First-principles data

We ran r2SCAN+rVV10 on the reaction N2H4(g) → NH2* + NH2* (dissociative adsorption; NH2 goes to the Al atom and NH2 to the N atom) at two top atoms that face each other across a trough (bare Al and bare N) on pristine (101̄0) facet of AlN (computational cell spanning 1.23 nm^2) (remark: charges from the smooth valence density) and found that its Bader charge of the reacting Al atom at the transition state is 2.44 e. We ran optB88-vdW on rev-vdW-DF2 geometries on an ordered monolayer of the phosphonic acid C2H7O3P (R-PO(OH)2 → RPO3H* + ½ H2, R = ethyl) on bare Rh(111) (4.6 molecules per nm², 2 per cell) (remark: this kind of calculation missed its lab check; such changes were mostly too negative; noisy by about 0.05 eV) and found that its change in work function on coating is -2.36 eV. When an ordered monolayer of the amine C18H39N (R-NH2 → RNH2*, R = octadecyl) on bare Re(0001) surface (1-molecule cell, 3.81 molecules/nm²) is calculated with optB88-vdW on rev-vdW-DF2 geometries (remark: this kind of calculation missed its lab check; such changes were mostly too negative; noisy by about 0.05 eV), the change in work function on coating is -2.64 eV. When Si₂H₆ on Me-amd-precovered Ir(111) (2.5 Me-amd/nm²) (1.61 nm² cell, Me-amd: N,N'-dimethylacetamidinate) is calculated with optB88-vdW//rev-vdW-DF2 (remark: the same calculation in rev-vdW-DF2 missed its lab check on clean surfaces; it may split as it lands), the adsorption energy (negative if bound) is -0.59 eV. We ran RPBE//r2SCAN+rVV10 on the reaction Sc(HCOO)* + 2 F* → Sc vacancy + ScF2(HCOO)(g) at a top Sc atom (originally bonded to 6 F) on ScF3(100) at its sixfold site (1.62 nm² cell) (remark: not checked against measurements; includes a rearrangement of the surface; the vacancy's form may be peculiar to r2SCAN+rVV10) and found that its desorption energy of the etch product is 4.24 eV. When a Zn atom (bonded to 4 O; 3.87 Å from the defect) at an O vacancy holding one H (charge -1; as H on metal; the missing O was bonded to 2 Ga and 1 Zn; nearest metals Ga at 1.9 Å, Zn at 2.1 Å, Ga at 2.6 Å, Zn at 3.0 Å and Zn at 3.1 Å) in amorphous Ga-Zn oxide (Ga:Zn = 1:1) is calculated with LAK on r2SCAN geometries (remark: such values missed their lab check; a learned potential made the glass; metals trap two of the electrons), the quadrupole coupling C_Q of ⁶⁷Zn is 33.5 MHz. When the first intermediate in the aqueous cleavage of the Ga-As bond of Ga(OH)2(H2O)-AsH2 (a cluster model of GaAs) by HF (4 further explicit waters, etchant at 1 mol/L, a path on which the metal first binds the new group; at this point: with the bond whole and a new group other than water on the metal) is calculated with ωB97M-V/SMD//B3LYP-D4, the Ga-As Wiberg bond order (bond to the leaving group) is 0.99, the intrinsic atomic orbital charge on the central Ga is 1.10 e, the intrinsic atomic orbital charge on the leaving As is -0.11 e and the Ga-F Wiberg bond order (new bond) is 0.52. We ran r2SCAN on an O atom (bonded to 2 In and 2 Zn; to 2 In and 3 Zn without the defect; 2.90 Å from the defect) at an O vacancy (charge 0; the missing O was bonded to 1 In and 2 Zn; nearest metals In at 1.3 Å, Zn at 1.7 Å, Zn at 2.7 Å, Zn at 2.8 Å and Zn at 3.2 Å) in amorphous phase of In-Ga-Zn-O with 5:1:6 cation stoichiometry (remark: such values missed their lab check; a learned potential made the glass; includes a lasting rearrangement of the glass) and found that its quadrupole coupling C_Q of ¹⁷O is 2.64 MHz and its field-gradient asymmetry η is 0.39.